PBEsol run on Ag5Pb2O6 [P-31m] finished: density of states within about 0.4 eV of the Fermi level = 0.112 states/eV per atom
revPBE run on GaAl [Aem2] finished: density of states within about 0.4 eV of the Fermi level = 0.210 states/eV per atom
r2SCAN run on NiPtSi2 [Pm] finished: density of states within about 0.4 eV of the Fermi level = 0.258 states/eV per atom
LDA run on GeSiSn [P3m1] finished: density of states within about 0.4 eV of the Fermi level = 0.049 states/eV per atom
PBEsol run on Si5C4Ge [Cm], neutral Ge-on-Si antisite (next to 3 C), 30-atom cell (remark: doubtful: it relaxed to a cell whose proportions differ from the given one's by over 8%) finished: density of states within about 0.4 eV of the Fermi level = 0.092 states/eV per atom
PBEsol run on CaF2-type nickel disilicide, neutral silicon-on-nickel antisite, 24-atom cell finished: density of states within about 0.4 eV of the Fermi level = 0.296 states/eV per atom
WC run on CoFeGeV [F-43m] finished: density of states within about 0.4 eV of the Fermi level = 0.723 states/eV per atom, largest spin moment on one atom = 1.022 μB
PBEsol run on MoNbSe4 [P-6m2], substitutional sulfur impurity at the selenium site (next to 3 Nb), 1 in 16 (remark: doubtful) finished: density of states within about 0.4 eV of the Fermi level = 0.387 states/eV per atom
PW91 run on Co4NiSi10 [R-3m], substitutional tin impurity at the silicon site (site 5 of 5), 3.33% Sn finished: density of states within about 0.4 eV of the Fermi level = 0.268 states/eV per atom
PBEsol run on hcp Mg [P63/mmc] finished: density of states within about 0.4 eV of the Fermi level = 0.401 states/eV per atom, Drude plasma energy (mean over directions) = 7.713 eV, Drude plasma energy (in the basal plane) = 7.572 eV, Drude plasma energy (along c) = 7.989 eV, resistivity times mean free path, ρλ (mean over directions) = 9.511 10⁻¹⁶ Ω m², resistivity times mean free path, ρλ (in the basal plane) = 9.717 10⁻¹⁶ Ω m²
PW91 run on parkerite-type Bi2Pd3Se2 finished: density of states within about 0.4 eV of the Fermi level = 0.344 states/eV per atom
r2SCAN+SOC run on CHfNZr [R3m] finished: density of states within about 0.4 eV of the Fermi level = 0.226 states/eV per atom
PBE+D3(BJ) run on CuO4Sn3 [Pmm2], neutral tin vacancy defect (site 2 of 2), 32-atom cell finished: density of states within about 0.4 eV of the Fermi level = 0.229 states/eV per atom
r2SCAN run on gamma-brass Au5Cd8, neutral cadmium vacancy defect (11-fold site), 26-atom cell (remark: doubtful) finished: density of states within about 0.4 eV of the Fermi level = 0.289 states/eV per atom
r2SCAN+D3(BJ)-ATM run on TiReSi [P-62m], neutral Ti vacancy, 27-atom cell finished: density of states within about 0.4 eV of the Fermi level = 0.464 states/eV per atom
optB88-vdW run on NiPdSi2 [Pmm2] finished: density of states within about 0.4 eV of the Fermi level = 0.293 states/eV per atom
r2SCAN run on Al2MnNi3 [P4/mmm] finished: density of states within about 0.4 eV of the Fermi level = 0.481 states/eV per atom, spin polarisation near the Fermi level = -27.18 %, largest spin moment on one atom = 3.822 μB
r2SCAN+rVV10 run on MoNbSi8W2 [Cmmm], substitutional gallium impurity at the silicon site (next to 3 Nb, 5 Si and 2 W), 12.5% Ga finished: density of states within about 0.4 eV of the Fermi level = 0.288 states/eV per atom
PW91 run on FeIn2S4 [I41/amd] finished: density of states within about 0.4 eV of the Fermi level = 0.386 states/eV per atom, spin polarisation near the Fermi level = -88.60 %, largest spin moment on one atom = 3.154 μB
PBE+D3(BJ) run on NbS4W [P-6m2], substitutional chromium impurity at the niobium site, 1 in 4 finished: density of states within about 0.4 eV of the Fermi level = 0.301 states/eV per atom, spin polarisation near the Fermi level = -20.70 %, net spin moment of the cell = 0.788 μB, largest spin moment on one atom = 0.916 μB
PBEsol run on half-Heusler MnNiSb [F-43m], substitutional germanium impurity at the antimony site, 25% Ge finished: density of states within about 0.4 eV of the Fermi level = 0.311 states/eV per atom, spin polarisation near the Fermi level = 69.03 %, net spin moment of the cell = 15 μB, largest spin moment on one atom = 3.564 μB
LDA run on CaMn2Sb2 [P-3m1], neutral Ca-on-Sb antisite, under -2.4% of biaxial strain in the (0001) plane (on the ordered crystal's own axes), 30-atom cell (remark: doubtful) finished: density of states within about 0.4 eV of the Fermi level = 0.621 states/eV per atom, spin polarisation near the Fermi level = 4.28 %
PBEsol run on Ag4AlCu3 [Pmm2], substitutional cadmium impurity at the silver site (next to 10 Ag and 2 Cu), 6.25% Cd finished: density of states within about 0.4 eV of the Fermi level = 0.305 states/eV per atom
r2SCAN run on RhCo2Ni [Pmm2] finished: density of states within about 0.4 eV of the Fermi level = 0.840 states/eV per atom, spin polarisation near the Fermi level = -59.04 %, largest spin moment on one atom = 2.080 μB
PBEsol run on AlC2Mo3 MAX phase finished: density of states within about 0.4 eV of the Fermi level = 0.714 states/eV per atom, shear modulus (Hill average) = 115.5 GPa, Young's modulus (Hill average) = 297.4 GPa, elastic constant C11 = 382.6 GPa, elastic constant C12 = 155.0 GPa, elastic constant C13 = 160.2 GPa
optB88-vdW run on ordered Ta0.75Nb0.25 [Fm-3m] finished: density of states within about 0.4 eV of the Fermi level = 1.346 states/eV per atom, highest zone-centre vibration of the computed cell = 181.2 cm⁻¹, energy of mixing from Nb and Ta in the Im-3m structure = 0.723 meV/atom
PBEsol run on LiInTaNbN4 [F222] finished: density of states within about 0.4 eV of the Fermi level = 0.294 states/eV per atom, energy of mixing from LiInTa2N4 and LiInNb2N4 in the I-4m2 structure = -6.379 meV/atom
PBE run on MgPdPt2N3F3 [Pm] finished: density of states within about 0.4 eV of the Fermi level = 0.361 states/eV per atom
MS2 run on A15 trimolybdenum silicide [Pm-3n], neutral molybdenum vacancy defect, 32-atom cell finished: density of states within about 0.4 eV of the Fermi level = 0.497 states/eV per atom
r2SCAN+rVV10 run on MoS4Ta [P-6m2], under +1% of biaxial strain in the (0001) plane finished: density of states within about 0.4 eV of the Fermi level = 0.320 states/eV per atom
PBEsol run on ordered Sn1.5Ge0.5C [P6_3mc], substitutional gallium impurity at the tin site (next to 4 C), 16.7% Ga finished: density of states within about 0.4 eV of the Fermi level = 0.167 states/eV per atom
LDA run on MoS8VW2 [Pmm2], substitutional antimony impurity at the tungsten site (site 1 of 2), 1 in 4 finished: density of states within about 0.4 eV of the Fermi level = 0.371 states/eV per atom